Computed values

the reaction Hacac* → acac* + H* on Rh(100) (Hacac: acetylacetone (enol), acac: acetylacetonate) was studied in harmonic transition-state theory on optB88-vdW//rev-vdW-DF2 (remark: the same calculation in rev-vdW-DF2 missed its lab check on barriers), where its log10 of the forward rate coefficient in s⁻¹ at 200 °C equals 5.3, its log10 of the forward rate coefficient in s⁻¹ at 300 °C equals 6.7, its log10 of the forward rate coefficient in s⁻¹ at 400 °C equals 7.8, its log₁₀(k_−1/s⁻¹), reverse step, per site with θ = 1 for each reacting adsorbate, T = 300 °C equals 5.1 and its log10 of the fraction of gas-phase collisions with the surface that lead to reaction at 300 °C equals 0.0.

the reaction Ir(MeCp)(cod)* → Ir(cyclo[CCH2CH2CHCHCH2CH2CH])(MeCp)* + H* on Ir(111) precovered with 5.0 O per nm² (1.61 nm² cell, cod: 1,5-cyclooctadiene) was studied in harmonic transition-state theory on rev-vdW-DF2 (remark: this method missed its lab check on clean surfaces' barriers), where its log10 of the forward rate coefficient in s⁻¹ at 200 °C equals 5.1, its log10 of the forward rate coefficient in s⁻¹ at 300 °C equals 6.5 and its log10 of the forward rate coefficient in s⁻¹ at 400 °C equals 7.5.

Within harmonic transition-state theory on r²SCAN+rVV10//rev-vdW-DF2, CNH2* → CNH* + H* on Al/Ru-terminated RuAl(110) (remark: the same calculation in rev-vdW-DF2 missed its lab check on barriers; the slab's lower magnetic state isn't used) is found to have a log10 of the forward rate coefficient in s⁻¹ at 200 °C of 0.7, a log10 of the forward rate coefficient in s⁻¹ at 300 °C of 2.8, a log10 of the forward rate coefficient in s⁻¹ at 400 °C of 4.4 and a log₁₀(k_−1/s⁻¹), reverse step, per site with θ = 1 for each reacting adsorbate, T = 300 °C of 0.9.

Within harmonic transition-state theory on rev-vdW-DF2, HCOOH* dissociation into HCO* and OH* on Ru(0001) with 4.9 preadsorbed C2H5 per nm² (1.02 nm² surface supercell) (remark: this method missed its lab check on clean surfaces' barriers; the layer has a lower arrangement that the search missed; the search may have missed a lower arrangement of the layer) is found to have a log10 of the forward rate coefficient in s⁻¹ at 200 °C of 9.1, a log10 of the forward rate coefficient in s⁻¹ at 300 °C of 9.6, a log10 of the forward rate coefficient in s⁻¹ at 400 °C of 10.0 and a log₁₀(k_−1/s⁻¹), reverse step, per site with θ = 1 for each reacting adsorbate, T = 300 °C of 6.9.

the dissociation of adsorbed Al(C2H5)2Cl into adsorbed Al(C2H5)Cl and C2H5 on the Al-terminated NiAl(100) surface was studied in harmonic transition-state theory on RPBE//rev-vdW-DF2, where its log10 of the forward rate coefficient in s⁻¹ at 200 °C equals 11.0, its log10 of the forward rate coefficient in s⁻¹ at 300 °C equals 11.3, its log10 of the forward rate coefficient in s⁻¹ at 400 °C equals 11.5, its log₁₀(k_−1/s⁻¹), reverse step, per site with θ = 1 for each reacting adsorbate, T = 300 °C equals 4.4 and its log10 of the fraction of gas-phase collisions with the surface that lead to reaction at 300 °C equals 0.0.

Within harmonic transition-state theory on RPBE//rev-vdW-DF2, the Al(C2H5)I* → Al(C2H5)* + I* step on a θ-CuAl2(101) slab with mixed Al/Cu termination is found to have a log10 of the forward rate coefficient in s⁻¹ at 200 °C of 9.8, a log10 of the forward rate coefficient in s⁻¹ at 300 °C of 10.2, a log10 of the forward rate coefficient in s⁻¹ at 400 °C of 10.5 and a log₁₀(k_−1/s⁻¹), reverse step, per site with θ = 1 for each reacting adsorbate, T = 300 °C of 8.4.

the reaction MoO2(CH3C(O)CHC(CH2)O)(acac)* → MoO2(acac)* + CH3C(O)CHC(CH2)O* on Mo(111) (acac: acetylacetonate) was studied in harmonic transition-state theory on optB88-vdW//rev-vdW-DF2 (remark: the same calculation in rev-vdW-DF2 missed its lab check on barriers), where its log10 of the forward rate coefficient in s⁻¹ at 200 °C equals 8.6, its log10 of the forward rate coefficient in s⁻¹ at 300 °C equals 9.7 and its log10 of the forward rate coefficient in s⁻¹ at 400 °C equals 10.5.